BaW2TeO9 (space group P21), N on O's site, site 2a at 0.21 0.68 0.06 by r²SCAN with HSE06 band edges -> unpaired electrons (charge +3) 0.00, unpaired electrons (charge +1) 0.00, unpaired electrons (charge 0) 1, unpaired electrons (charge -1) 0.00
HfRhGa (space group P-62m), dilute Cu solute by r²SCAN (remark: it replaces Rh; with a chemical potential of -1.41 eV for the replaced atom) -> heat of solution from its element -0.36 eV
1:2 ordered perovskite barium nickel niobate, (01-12) facet, top layer a half-occupied layer of O, then Ba by r²SCAN+U -> surface energy 0.96 J/m²
C12H24Br2FeN24O6 (space group P-1), (1 0 1) facet, top layer N (out of 4 N), then H (out of HN2), C, N (out of HNBr) and H, from the bulk band edges by r²SCAN+rVV10 -> ionization potential 4.81 eV
Sr2ScGaS5 (space group Cmc2_1), strontium-on-scandium antisite defect by r²SCAN with HSE06 band edges (remark: further charges may be stable) -> transition level above valence band (0/-1) 0.55 eV, transition level below conduction band (0/-1) 2.38 eV
monoclinic hafnium oxide (space group P2_1/c), defect pair of a carbon-for-oxygen substitution and lithium at an interstitial site by HSE (remark: the host may rearrange around C_O–Li_i(+7); C_O–Li_i(+7) may not be converged; the host may rearrange around C_O(+6); C_O(+6) may not be converged) -> binding energy (positive if they attract) (Fermi level at the host's own trapped hole's level) -0.90 eV
sapphire (alumina), defect pair of a silicon-for-aluminum substitution and an aluminum vacancy by HSE (remark: Si_Al–v_Al(-4) may not be converged; Si_Al–v_Al can rearrange into a lower defect) -> transition level above valence band (-2/-4) 8.04 eV, transition level below conduction band (-2/-4) 0.07 eV
zincospiroffite (Zn2Te3O8), zinc-on-tellurium antisite defect, Wyckoff position 4e (0, 0.87, 0.25), at the chemical potential limit most favorable to the defect by r²SCAN with HSE06 band edges (remark: further charges may be stable) -> formation energy with Fermi level at valence band top (charge -1) 4.89 eV, formation energy with Fermi level at valence band top (charge -2) 6.39 eV
Ba2LaBiO6 (space group C2/m), oxygen vacancy, 4i position, fractional coordinates 0.27, 0, 0.19 by DD-RSH-CAM (remark: further charges may be stable) -> transition level above valence band (+2/0) 2.74 eV, transition level below conduction band (+2/0) 1.90 eV
germanium-I, defect pair of silicon at a substitutional site and the vacancy by HSE (remark: another spin is within 0.1 eV) -> net spin moment (charge 0) 0 μB, net spin moment (charge -1) 1 μB, net spin moment (charge -2) 2 μB
KBiS2 (space group R-3m), Bi vacancy, in the growth that favours it most by r²SCAN+rVV10 with HSE06 band edges (remark: further charges may be stable) -> formation energy with Fermi level at valence band top (charge +1) 1.06 eV, formation energy with Fermi level at valence band top (charge 0) 2.73 eV, formation energy with Fermi level at valence band top (charge -1) 3.58 eV, formation energy with Fermi level at valence band top (charge -3) 5.26 eV
Sc7Si2Te2 (space group Imm2), (0 1 0) facet, top layer ScTe2, then Sc and, on the other side, top layer Sc, then Sc and Sc by r²SCAN -> mean surface energy 0.82 J/m², mean tensile surface stress averaged over directions 1.0 N/m